Computed values

wet-etch step in which H₃PO₄ in water breaks the W-O bond of the WO₃ cluster model WO₂(OH)-OWO₂OH, pathway with the entering group first bound to the metal, at 1 M etchant with 4 more explicit waters
functional: ωB97M-V/SMD//B3LYP-D4
remark: this method missed its lab check; includes the metal's uptake of water; the metal may hold too few waters; forms with a further bridge, which can be much lower, were left out
electronic energy of the fourth transition state relative to the separated reactants (W-O breaks): -102.7 kJ/mol
electronic energy of the product complex relative to the separated reactants: -114.0 kJ/mol

Si–O bond scission in aqueous SiF₃-OSi(OH)F₂, a molecular model of SiO₂, by H2O with the aid of H₃PO₄, 3 additional explicit H₂O, etchant at 1 mol L⁻¹, associative reaction path
functional: ωB97M-V/SMD//B3LYP-D4
remark: this method missed its lab check
electronic energy of the fourth transition state relative to the separated reactants (Si-O breaks): -26.9 kJ/mol
electronic energy of the product complex relative to the separated reactants: -57.5 kJ/mol